Simulation summary

| formula | space group | case | method | remark | result | experimental value |
|---|---|---|---|---|---|---|
| NaS2Sc | R-3m | - | r2SCAN | - | ρ 2.733 g cm⁻³; avg. NN distance rNN 2.662 Å; length of lattice vector a 3.760 Å; length of lattice vector c 19.65 Å; ⟨dNN⟩ (Na site, 6-fold coordination) 2.849 Å | a = 3.751, c = 19.744 Å (α-NaFeO2 type) |
| Cu4Ni2Sb3Sn3 | R32 | - | PET-OMat-S (machine-learned potential) | - | isotropic shear modulus μ (Hill approximation) 32.71 GPa; polycrystalline Young's modulus (Hill) 87.66 GPa; highest Γ-point phonon frequency of the simulation cell 233.4 1/cm; excess enthalpy over a mechanical mixture of P-6m2 Ni2SnSb and P-6m2 Cu2SnSb -3.030 meV per atom; isotropic Poisson ratio (VRH) 0.340; longitudinal wave velocity of the polycrystalline aggregate 4.080 km/s | - |
| AuHf2Mn | P4/mmm | lattice fixed to that of Hf2MoAu | PBEsol | - | calculated Eg 0.00 eV | - |
| C3GeSi6Sn2 | Fmm2 | - | rSCAN | doubtful: it includes the strain energy of another functional's geometry | excess enthalpy over a mechanical mixture of Fmm2 Si2CSn and Fmm2 Si2CGe 1.422 meV per atom | - |
| In2SeSn | I-42d | - | BEEF-vdW | - | formation energy from the elements -0.21 eV/atom | - |
| Ag4Sb2Sr | R-3m | - | r2SCAN | - | formation energy from the elements -0.36 eV/atom | - |
| CoFe | R-3m | - | PBEsol+DMFT | - | calculated Eg 0.00 eV | CoFe (phase not stated): band gap = 0 eV (metallic, no gap) |
| LiO8 | Cm | - | r2SCAN | doubtful: the cells may differ in a second way, such as a distortion that only some of them made, so their differences needn't come from the stated change | wavenumber of the lowest-lying optical phonon at the Brillouin zone centre (negative if imaginary) -46.42 1/cm | - |